{"compound": "6-layer MoS2 film with stacking AbA BcB CaC BcB CaC BcB, lettered from the bottom", "system": "stacking listed bottom to top, anions in uppercase", "method": "LDA", "remark": "not checked against measurements; the LDA lacks long-range dispersion", "interlayer binding energy per interface [meV/Å²]": 12.56}
{"compound": "6L WSe2 with AbA/CaC/BcB/CaC/AbA/BcB stacking", "system": "stacking listed bottom to top, anions in uppercase", "method": "rev-vdW-DF2", "remark": "not checked against measurements; sensitive to the choice of valence shells", "interlayer binding energy per interface [meV/Å²]": 22.49}
{"compound": "monolayer GaSe-type GaTe on a polar monolayer of α-In2Se3", "system": "1×1 on 1×1 cells, the polar layer strained to fit, the polar layer's dipole away from GaSe-type GaTe, which lies on its sixfold side", "method": "optB86b-vdW", "remark": "not checked against measurements; sensitive to the choice of valence shells", "energy per unit area required to separate the layers [meV/Å²]": 21.43, "interlayer spacing d (between the facing atomic planes) [Å]": 3.010}
{"compound": "bilayer CdCl2 in antiparallel alignment as it slides from the AbC AcB to the AbC BaC configuration", "system": "stacking listed bottom to top, anions in uppercase", "method": "rev-vdW-DF2", "remark": "not checked against measurements; this method probably binds layers somewhat too strongly", "energy per unit area required to separate the layers [meV/Å²]": 11.85, "barrier to relative in-plane translation of the layers [meV per unit cell]": 13.04, "sliding barrier per area ΔE/A [meV/Å²]": 1.026}